First-principles data

breaking of the Si–O bond by an aqueous HF2⁻ ion in a Si(NH2)2(OH)-OSiH3 cluster representing silicon oxynitride, 1 M etchant, 3 more waters treated explicitly, associative channel
functional: ωB97M-V/SMD//B3LYP-D4
remark: this method missed its lab check
electronic energy of the reactant complex relative to the separated reactants: -52.1 kJ/mol
electronic energy of the first transition state relative to the separated reactants (Si-F forms): -35.9 kJ/mol
electronic energy of the first intermediate relative to the separated reactants (adduct): -110.9 kJ/mol
electronic energy of the second transition state relative to the separated reactants (Si-O forms): -45.7 kJ/mol
electronic energy of the second intermediate relative to the separated reactants (adduct): -56.6 kJ/mol
electronic energy of the third transition state relative to the separated reactants (2 H transfers): -48.6 kJ/mol

bare TiN(100), reaction pyridine → C5H4N* + H* (by C-H scission, with the H going to the surface's N), 1.16 nm² cell
functional: RPBE//r²SCAN+rVV10
remark: not checked against measurements; its electronic state is in doubt
reaction energy (from the separated reactants to the adsorbed products): 0.97 eV